PET-OMat-S (machine-learned potential) predicts that Sr2Ni2Cu2SiGe [P3m1] (1 + 1 superlattice) has a shear modulus (Hill average) of 30.14 GPa, a Young's modulus (Hill average) of 78.34 GPa, a highest zone-centre vibration of the computed cell of 314.4 cm⁻¹, a Poisson's ratio (Hill average) of 0.300, a longitudinal speed of sound in a polycrystal of 4.374 km/s and a transverse speed of sound in a polycrystal of 2.339 km/s.